compound & system & theory & remark & core-level Zn 2p binding-energy shift (relative to its element's mean in the defect-free film) [eV] \\
\hline
non-crystalline Ga-Zn oxide of metal composition Ga:Zn = 1:5 & Zn atom (with a share of the trapped electrons; neighbours O at 1.94, 2.01 and 2.22 Å; nearest metal Zn at 2.32 Å; 2.02 Å from the defect) at an O vacancy holding one H (charge -1; as H on metal; the missing O was bonded to 5 Zn; nearest metals Zn at 2.0 Å, Zn at 2.0 Å, Zn at 2.2 Å, Zn at 2.4 Å and Zn at 2.5 Å) & HSE06 ΔSCF on r2SCAN geometries & not checked against measurements; a learned potential made the glass; it may ionize in a larger cell; metals trap two of the electrons, and in HSE06 such forms are almost never as stable as charge +1; without the cell's charged background, about 0.2 eV higher per unit of positive charge & -0.71 \\